{"compound": "NiMnN", "space_group": "P4/mmm, No. 123", "method": "DFT (r2SCAN)", "magnetic moment [μB per atom]": 0.0}
{"compound": "ZnTh(BO3)2", "space_group": "P-4n2", "method": "DFT-LDA", "magnetic moment [μB per atom]": 0.0}
{"compound": "YZnAsO", "space_group": "R3̄m, No. 166", "method": "DFT (r2SCAN)", "magnetic moment [μB per atom]": 0.0}
{"compound": "aluminium orthoborate", "space_group": "P2₁3, No. 198", "method": "DFT (r2SCAN)", "magnetic moment [μB per atom]": 0.0}